Calculated properties

With BEEF-vdW, we obtain for a (001) film of Au3In (t ≈ 10 Å, outermost In atoms replaced with Al) a calculated band-gap energy of 0.00 eV.
Calculations on Sc3RhGa2 [P4/mmm] with hybrid DFT (HSE06) yield a calculated band-gap energy of 0.00 eV.
Calculations on Rb2Cd2OSeS [#2] with PBEsol0 yield a calculated band-gap energy of 3.09 eV.
Calculations on CsAg2Br2Cl [#40] with DFT-PBEsol yield a calculated band-gap energy of 2.14 eV.